{"formula": "Ru4Nb2ScEr", "sg": "#123", "case": "(111)-oriented surface", "xc": "r²SCAN", "work function Φ [eV]": 3.57}
{"formula": "Co2CaSb2O8", "sg": "#36", "case": "double counting: following, bands: pbesol, kelvin: 600, wavelength: 633", "xc": "PBEsol+DMFT at 600 K with no U on the anions, paramagnetic, at long wavelengths", "long-wavelength refractive index from DMFT": 2.04}
{"formula": "Al2CoHf", "sg": "#63", "case": "(021)-oriented surface, no spin", "xc": "r²SCAN", "work function Φ [eV]": 4.06}
{"formula": "Mg3NiO4", "sg": "P4/mmm", "xc": "r²SCAN+U", "volume [A^3/atom]": 9.3}
{"formula": "AuCuDy2Sr2Te6", "sg": "#11", "xc": "HSE", "remark": "4f levels left out", "calculated E_g^dir [eV]": 1.21}
{"formula": "CuO", "sg": "#131", "case": "temperature: 300", "xc": "r²SCAN+U", "remark": "without scattering by spins", "maximum directional κ_L at 300 K from the r2SCAN+U phonon Boltzmann transport equation [W/m·K]": 68.66, "directionally averaged isotopically pure lattice thermal conductivity κ_lat at 300 K from the Boltzmann transport equation with r²SCAN+U [W/m·K]": 58.31, "r2SCAN+U phonon thermal conductivity in the a direction at 300 K from Boltzmann transport theory [W/m·K]": 68.66, "b-axis κ_L at 300 K from the phonon BTE with r2SCAN+U [W/m·K]": 68.66, "κ_L along c at 300 K (r2SCAN+U, phonon BTE) [W/m·K]": 32.59, "experimental value": "CuO (C2/c): thermal conductivity 17.7 W/(m K) (ceramic, 310.9 K), thermal conductivity 13.5 W/(m K) (298 K)"}
{"formula": "Ru2Fe7Si9", "sg": "#164", "case": "spin-orbit: if heavy", "xc": "isotropic Eliashberg theory in r²SCAN", "T_c (iso. Eliashberg, r2SCAN, incl. any SOC correction) [K]": 0.0}
{"formula": "C10H17", "sg": "#2", "case": "(100)-oriented surface", "xc": "r²SCAN+rVV10", "surface energy σ [J/m²]": 0.10}
{"formula": "La5Sr4C18", "sg": "#123", "case": "(110)-oriented surface", "xc": "r²SCAN", "work function Φ [eV]": 2.31}
{"formula": "Cu5K3Se5", "sg": "#20", "case": "wavelength: 633, thickness: 10", "xc": "r²SCAN+rVV10", "a* (redness/greenness)": 17, "CIELAB b*": -12, "metric chroma (C*)": 21, "solar absorptance of a flat surface [%]": 64, "luminous transmittance in daylight (10 nm film) [%]": 96, "bandwidth of hyperbolic dispersion [eV]": 1.34}
{"formula": "AuBa2P", "sg": "#225", "xc": "HSE", "calculated VBM–CBM gap [eV]": 1.03}
{"formula": "VLiO3", "sg": "#161", "case": "(01-15)-oriented surface", "xc": "r²SCAN", "surface energy σ [J/m²]": 0.78}
{"formula": "Pt6MgLi", "sg": "#225", "case": "(111)-oriented surface", "xc": "r²SCAN", "surface energy σ [J/m²]": 1.55}
{"formula": "MgNaCl3", "sg": "#62", "xc": "r²SCAN", "r2SCAN high-frequency relative permittivity": 2.74}
{"formula": "Zr2CN", "sg": "#123", "case": "(110)-oriented surface", "xc": "r²SCAN", "work function Φ [eV]": 2.85}
{"formula": "PNS", "sg": "P212121", "xc": "r²SCAN+D4", "calculated VBM–CBM gap [eV]": 3.11}
{"formula": "B2 BePd", "sg": "#221", "xc": "r²SCAN", "ρ [g/cm³]": 8.62, "signed distance to the hull of all other phases (positive above) [meV/atom]": -42, "cohesive energy E_c [eV per atom]": 4.53, "DOS(E_F) [per eV per atom]": 0.46, "experimental value": "density 8.54 g/cm³ (X-ray density)"}
{"formula": "IrS2", "sg": "P-3m1", "xc": "r²SCAN, from the Fermi surface", "average unscreened plasma frequency [eV]": 4.20}
{"formula": "CsRb4Li4Mg6H7F14", "sg": "Cmmm", "xc": "r²SCAN+rVV10", "volume [A^3/atom]": 12.1}
{"formula": "Re4TaTi3", "sg": "#229", "xc": "r²SCAN", "ΔE_f [eV per atom]": -0.47}
{"formula": "YOF", "sg": "#61", "xc": "r²SCAN", "net magnetization [μB/atom]": 0.00}
{"formula": "Al4Ga2Ru9Fe2Ta", "sg": "#12", "case": "(110)-oriented surface", "xc": "r²SCAN", "surface energy σ [J/m²]": 2.32}
{"formula": "Cu3ZnGa3", "sg": "R-3m", "xc": "r²SCAN", "B_0 [GPa]": 106}
{"formula": "Os5Zr4Sc", "sg": "#12", "case": "(40-1)-oriented surface", "xc": "r²SCAN", "work function Φ [eV]": 3.92}
{"formula": "WV3", "sg": "#225", "case": "(331)-oriented surface", "xc": "r²SCAN", "work function Φ [eV]": 4.31}
{"formula": "Ni4Co3Fe", "sg": "#123", "xc": "r²SCAN", "ΔE_f [eV per atom]": -0.06}
{"formula": "Mo2TaN", "sg": "#129", "case": "spin-orbit: if heavy", "xc": "Ziman's formula (on r²SCAN's electron-phonon coupling, with PBEsol's spin-orbit correction)", "temperature coefficient of the phonon-limited resistivity at 300 K (r2SCAN, with any spin-orbit correction) [% per K]": 0.381}
{"formula": "Ba4Sr4PbFe4Hf2O16Br6", "sg": "P-4m2", "case": "carriers: holes", "xc": "HSE06 with spin-orbit coupling where it matters, averaged at 300 K, over all directions", "remark": "without spin-orbit coupling", "direction-averaged hole mass from HSE06 [m_e]": 0.36}
{"formula": "In3As2P", "sg": "#36", "xc": "r²SCAN+rVV10", "net magnetization [μB/atom]": 0.00}
{"formula": "ReOs2Al3Ge2", "sg": "P4/mmm", "xc": "the RPA on the rivals' mixture (on r²SCAN's orbitals)", "E_RPA(compound) − E_RPA(competing phases) [meV/atom]": -2}
{"formula": "Ta2SiTe4", "sg": "#2", "case": "temperature: 300", "xc": "Boltzmann equation in r²SCAN+rVV10", "κ_l,avg (300 K, phonon BTE, r2SCAN) [W/m·K]": 13.36, "lattice thermal conductivity along the least conductive direction at 300 K (dispersion-corrected r2SCAN) [W/m·K]": 1.57, "ratio of maximum to minimum directional lattice thermal conductivity at 300 K from the Boltzmann transport equation with the r2SCAN functional": 12.67, "mean relative phonon linewidth at 300 K (dispersion-corrected r2SCAN) [%]": 0.5, "coherence fraction κ_C/(κ_P + κ_C) at 300 K from r2SCAN BTE calculations [%]": 0.58}
{"formula": "Zn3MgO4", "sg": "#221", "xc": "r²SCAN", "B_0 [GPa]": 186}